Formula	System	Functional	Remark	Result
gas-phase reaction BH2(OH) → BH + H2O	-	r²SCAN-D4//PBE0-D3(BJ)	not checked against measurements; the program warned about an electronic state	ΔrH(298 K) 509.5 kJ mol⁻¹
gas-phase reaction HF + cyclo[NHSiH2NHSiH2] → NH2SiH2NHSiH2F	second reactant: a molecular model of a silazane ring of two Si; surface modeled: silicon nitride	PBE0-D3(BJ)//ωB97X-D3(BJ)	not checked against measurements; a structure keeps a stray imaginary mode	reaction enthalpy ΔH_r (298 K) -173.7 kJ mol⁻¹
the gas-phase reaction Al(dmap)Cl2 → Al(CH3NCH2CH(CH3)O)Cl2 + CH3	dmap: 1-dimethylamino-2-propoxide	optB88-vdW//PBE0-D3(BJ)	not checked against measurements	heat of reaction, ΔH, at 298 K 303.0 kJ mol⁻¹
gas-phase reaction Cd(OtBu)2 → Cd(OH)(OtBu) + Me2C=CH2	-	ωB97M(2)//PBE0-D3(BJ)	not checked against measurements	ΔrH(298 K) 65.3 kJ mol⁻¹
the gas-phase reaction GeCl3(NEt2) → GeHCl3 + EtN=CHMe	-	ωB97M(2)//PBE0-D3(BJ)	not checked against measurements	ΔrH(298 K) 100.2 kJ mol⁻¹
gas-phase reaction NbF5 + SiH4 → NbHF4 + SiH3F	-	PBE0-D3(BJ)	not checked against measurements	ΔrH(298 K) 46.5 kJ mol⁻¹; ΔS(298 K, 1 bar) for the reaction 23 J/(mol K)
the gas-phase reaction Ru(chd)(CO)2 + HOSiH2OSiH2OH → RuH(OSiH2OSiH2OH)(chd)(CO)2	second reactant: a molecular model of a pair of neighbouring silanols; surface modeled: silica; chd: 1,3-cyclohexadiene	PW6B95-D3(BJ)//ωB97X-D3(BJ)	not checked against measurements; the new group bends back onto the metal, which a surface may not allow	reaction enthalpy ΔH_r (298 K) -39.0 kJ mol⁻¹
gas-phase reaction InMe2(nBu) → InHMe2 + C4H8	C4H8: 1-butene	ωB97M-V//PBE0-D3(BJ)	not checked against measurements	ΔrH(298 K) 92.2 kJ mol⁻¹; reaction Gibbs free energy at 298 K and 1 bar 46 kJ mol⁻¹; reaction Gibbs free energy at 500 K and 1 bar 12 kJ mol⁻¹; reaction Gibbs free energy at 700 K and 1 bar -23 kJ mol⁻¹
the gas-phase reaction CH3CHCH2 → CH2CHCH2 + H	-	RPBE//PBE0-D3(BJ)	-	heat of reaction, ΔH, at 298 K 336.1 kJ mol⁻¹
the gas-phase reaction Ir(MeCp)(cod) → Ir(cod) + MeCp	cod: 1,5-cyclooctadiene	r²SCAN+rVV10//PBE0-D3(BJ)	not checked against measurements	heat of reaction, ΔH, at 298 K 447.9 kJ mol⁻¹
gas-phase reaction Hf(N(CH3)2)3Cp → HfH(N(CH3)2)2Cp + CH3NCH2	-	PBE0-D3(BJ)	not checked against measurements	heat of reaction, ΔH, at 298 K 188.3 kJ mol⁻¹; reaction entropy change, ΔS_r, at 298 K and 1 bar 171 J/(mol K)
H + ZnCl₂ → HCl + ZnCl (abstraction, gas phase)	-	PBE0-D3(BJ)//ωB97X-D3(BJ)	-	reaction enthalpy ΔH_r (298 K) -4.1 kJ mol⁻¹
the gas-phase reaction Al(C2H5)2Cl → AlH(C2H5)Cl + C2H4	-	r²SCAN-D4//PBE0-D3(BJ)	the same calculation in ωB97M-V missed its lab check	heat of reaction, ΔH, at 298 K 131.3 kJ mol⁻¹
gas-phase reaction Al(Me-amd)Cl2 → Al(CH3)Cl2 + CH3NCNCH3	Me-amd: N,N'-dimethylacetamidinate	ωB97M-V//PBE0-D3(BJ)	not checked against measurements	heat of reaction, ΔH, at 298 K 282.1 kJ mol⁻¹
gas-phase reaction cyclo[C(CH3)CH2CH2CHCHCH] → cyclo[C(CH3)CHCH2CHCHCH] + H	-	RPBE//PBE0-D3(BJ)	not checked against measurements	heat of reaction, ΔH, at 298 K 285.6 kJ mol⁻¹
the gas-phase reaction Al(C2H5)2Cp → Al(C2H5)2 + Cp	-	ωB97M(2)//PBE0-D3(BJ)	not checked against measurements	heat of reaction, ΔH, at 298 K 347.9 kJ mol⁻¹
gas-phase reaction Te(iPr)2 + HF → Te(iPr)F + C3H8	-	PBE0-D3(BJ)	not checked against measurements	ΔrH(298 K) 13.3 kJ mol⁻¹; ΔS(298 K, 1 bar) for the reaction 40 J/(mol K)
the gas-phase reaction Ta(iPr)Cl4 → TaHCl4 + propene	-	ωB97M-V//PBE0-D3(BJ)	not checked against measurements	ΔrH(298 K) 107.3 kJ mol⁻¹; reaction Gibbs free energy at 298 K and 1 bar 58 kJ mol⁻¹; reaction Gibbs free energy at 500 K and 1 bar 23 kJ mol⁻¹; reaction Gibbs free energy at 700 K and 1 bar -12 kJ mol⁻¹
vapor-phase ligand metathesis of Rh(CH₂CHCH₂)₃ with SiH₂Cl₂ giving RhH(CH₂CHCH₂)₂ and SiHCl₂CH₂CHCH₂	-	ωB97M-V//ωB97X-D3(BJ)	not checked against measurements	reaction enthalpy ΔH_r (298 K) 5.3 kJ mol⁻¹; Δ_rG(100 °C, 1 bar) -7.8 kJ mol⁻¹; Δ_rG(200 °C, 1 bar) -10.5 kJ mol⁻¹; Δ_rG(300 °C, 1 bar) -13.2 kJ mol⁻¹; Δ_rG(400 °C, 1 bar) -15.7 kJ mol⁻¹
gas-phase reaction Al(CH3CH2CH2CH2)(CH3)2 → Al(CH3) + CH3CH2CH2CH2CH3	-	ωB97M-V//PBE0-D3(BJ)	not checked against measurements	heat of reaction, ΔH, at 298 K 142.2 kJ mol⁻¹
gas-phase reaction Rh(C5Me5)(chd) + H2 → RhH(chd) + C5Me5H	chd: 1,3-cyclohexadiene	ωB97M-V//PBE0-D3(BJ)	not checked against measurements; unsure, as CCSD(T) disagrees	ΔrH(298 K) 239.0 kJ mol⁻¹; reaction Gibbs free energy at 298 K and 1 bar 215 kJ mol⁻¹; reaction Gibbs free energy at 500 K and 1 bar 198 kJ mol⁻¹; reaction Gibbs free energy at 700 K and 1 bar 182 kJ mol⁻¹
gas-phase reaction Al(CH3)ClF → AlF + CH3Cl	-	r²SCAN+rVV10//PBE0-D3(BJ)	not checked against measurements	heat of reaction, ΔH, at 298 K 308.0 kJ mol⁻¹
gas-phase reaction Si2Cl6 → SiCl4 + SiCl2	-	CCSD(T)//PBE0-D3(BJ)	not checked against measurements	heat of reaction, ΔH, at 298 K 139.1 kJ mol⁻¹
gas-phase conversion of MoO₂F₂ to MoO₂FI via protonolysis by HI with release of HF	-	CCSD(T)//ωB97X-D3(BJ)	the same calculation in ωB97M-V missed its lab check on transition metals' reaction enthalpies	reaction enthalpy ΔH_r (298 K) -12.0 kJ mol⁻¹
gas-phase reaction CH3CHCO → CH3CH + CO	-	ωB97M(2)//PBE0-D3(BJ)	not checked against measurements	heat of reaction, ΔH, at 298 K 307.0 kJ mol⁻¹
gas-phase reaction Y(MeCp)3 + H2O → Y(MeCp)2(OH) + MeCpH	-	CCSD(T)//PBE0-D3(BJ)	not checked against measurements	ΔrH(298 K) 18.8 kJ mol⁻¹
gas-phase reaction CF2O → CFO + F	-	ωB97M-V//PBE0-D3(BJ) in PySCF	-	heat of reaction, ΔH, at 298 K 512.2 kJ mol⁻¹
gas-phase reaction ZrF3 → ZrF2 + F	-	r²SCAN+rVV10//PBE0-D3(BJ)	not checked against measurements; a ground state's spin is unsure	heat of reaction, ΔH, at 298 K 672.6 kJ mol⁻¹
gas-phase reaction Mn(MeCp)(CO)3 + HF → MnF(CO)3 + MeCpH	-	ωB97M(2)//PBE0-D3(BJ)	not checked against measurements; far from the other functionals	ΔrH(298 K) 266.5 kJ mol⁻¹
gas-phase reaction ZrCp2Cl2 + H2O → ZrCp2Cl(OH) + HCl	-	CCSD(T)//PBE0-D3(BJ)	not checked against measurements	ΔrH(298 K) 51.0 kJ mol⁻¹
gas-phase reaction Nb(OEt)5 + HF → NbF(OEt)4 + EtOH	-	CCSD(T)//PBE0-D3(BJ)	not checked against measurements	ΔrH(298 K) -33.0 kJ mol⁻¹
gas-phase reaction MoO2Br2 + SiH3OH → MoO(OSiH3)(OH)Br2	second reactant: a molecular model of a lone silanol, in its smallest model; surface modeled: silica	PW6B95-D3(BJ)//ωB97X-D3(BJ)	not checked against measurements	reaction enthalpy ΔH_r (298 K) -18.5 kJ mol⁻¹